| formula | symmetry | theory | result |
|---|---|---|---|
| SrGeSe2 | Pmc21 | r²SCAN | B_0 40 GPa |
| Y-Pd-Ga compound YPdGa | Pnma, No. 62 | PBEsol | net spin moment 0.0 Bohr magnetons per atom |
| Fe2GeSi | P4/mmm, No. 123 | r²SCAN | volumetric mass density 8.08 g/cc; energy relative to competing phases 231 meV/atom; crystal binding energy relative to isolated atoms 4.42 eV per atom; DOS at the Fermi level 0.11 per eV per atom |
| Cr2Si2O7 | C2/m, No. 12 | r2SCAN+U+rVV10 | volume per atom 10 Å³/atom |